DFT results

| formula | space group | case | theory | remark | result | measured |
|---|---|---|---|---|---|---|
| (110) Pt₃RhRu₄ surface | P4mm | 3.8-Å-thick slab | LDA | doubtful: it includes the strain energy of another functional's geometry | specific surface energy 3.18 J m-2 | - |
| In₂Pd₃Zn | P4/mmm | Ni atom occupying a Pd lattice site (next to 4 In, 6 Pd and 4 Zn), 1 of 12 replaced | PBEsol | - | substitution energy E_sub 0.85 eV | - |
| Ba4Ca5Se3Te6 | C2 | - | HSE06 | - | crystal density 4.595 g/cm³; mean distance to the closest neighbouring atom 3.137 Å; a-axis lattice constant 8.047 Å; b 13.86 Å; unit-cell parameter c 11.36 Å; conventional-cell β 90.65 ° | - |
| Pd5S2 | P-1 | Mn substituting for Pd (10-fold site), 1 in 20 | r2SCAN+rVV10 | doubtful: it includes the strain energy of another functional's geometry | substitution energy E_sub -0.98 eV | - |
| CuIrSc₂ | Fm-3m | W atom occupying a Sc lattice site, 1 of 16 replaced | PBEsol | - | substitution energy E_sub 2.28 eV | - |
| Co₈Mn₃Si₅ | Pm-3m | Fe atom occupying a Mn lattice site, 1 of 6 replaced | SevenNet-l3i5 (machine-learned potential) | - | substitution energy E_sub 0.30 eV | - |
| (10-10) Bi₂In₆Ni surface | P-62m | 20.6-Å-thick slab | r2SCAN | - | E_vac − E_F 4.19 eV | - |
| (010) InN₆Sc₂Y₃ surface | Cmmm | 21.3-Å-thick slab | GAM | - | electron affinity χ 3.12 eV | - |
| BaCoH₆K | F-43m | neutral vacancy on the K sublattice, cell size N_atoms = 36 | r2SCANh | - | total spin moment m_s of the cell 1 μ_B | - |
| AlZn | P4/nmm | neutral Al antisite on the Zn site, cell size N_atoms = 32 | WC | doubtful | near-Fermi-level density of states (DOS, window half-width ≈ 0.4 eV) 0.341 states/eV per atom | - |
| wolframite InNbO₄ | - | Re atom occupying a Nb lattice site, 1 of 4 replaced | PBEsol | - | substitution energy E_sub 5.01 eV | - |
| CdZn2O3 | Cc | (010) surface, 10.1 Å film | HISS | - | computed E_g (direct) 2.879 eV | - |
| (11-20) CuIn₂NiPd surface | P3m1 | 4.3-Å-thick slab | HSE06 | doubtful | near-Fermi-level density of states (DOS, window half-width ≈ 0.2 eV) 0.499 states/eV per atom | - |
| Ag₂AlCu₂ | P3m1 | - | PBEsol | - | bulk modulus K 127 GPa | - |
| Al₃NiPtRh | P4mm | Pb atom occupying an Al lattice site (next to 5 Al, 4 Ni and 4 Pt), 1 of 12 replaced | PBEsol | - | a-axis lattice constant 2.956 Å; unit-cell parameter c 9.301 Å; ⟨d⟩ from the doped site to its 13 NNs 2.824 Å; relative change in volume per atom 3.570 % | - |
| LiI | Fm-3m | - | MS-PBEl | - | ΔE_f -1.25 eV atom⁻¹ | formation enthalpy -271 kJ/mol, or -1.4 eV/atom (cubic) |
| C₄TaTi₃ | Cmmm | neutral vacancy on the Ti sublattice (site 1 of 2), 32 atoms per supercell, pure elements as reference | HSE06 | doubtful: it includes the strain energy of another functional's geometry | energy of formation 8.83 eV | - |
| (100) AgLaNiSi₂ surface | P4/nmm | 4.2-Å-thick slab | PBEsol | doubtful | near-Fermi-level density of states (DOS, window half-width ≈ 0.2 eV) 0.502 states/eV per atom | - |
| MoSe₆Te₂W₃ | Imm2 | neutral Mo antisite on the Te site, 24 atoms per supercell, pure elements as reference | rVV10 | doubtful | energy of formation 3.86 eV | - |
| (110) Lu₂O₇Zr₂ surface | C2/m | 10.9-Å-thick slab | PBEsol | - | specific surface energy 1.23 J m-2 | - |
| BaSrPt2Ga2 | P-3m1 | - | OFR2 | doubtful: it includes the strain energy of another functional's geometry | ΔE_f -0.82 eV atom⁻¹ | - |
| HfTi3P2 | I4mm | (100) surface, 7.2 Å film | HSE06 | doubtful: it includes the strain energy of another functional's geometry | specific surface energy 2.16 J m-2 | - |
| (010) AsGa₂In₂P₃ surface | Cm | 10.1-Å-thick slab | SCAN+rVV10 | doubtful: it includes the strain energy of another functional's geometry | specific surface energy 0.72 J m-2 | - |
| AlN₈Sc₇ | R-3m | O atom occupying a N lattice site (site 2 of 4), 12.5% O doping | r2SCAN+D3(BJ) | - | computed max. energy gap near E_F 0.529 eV; computed HOMO-LUMO energy gap ΔE_HL 0.000 eV | - |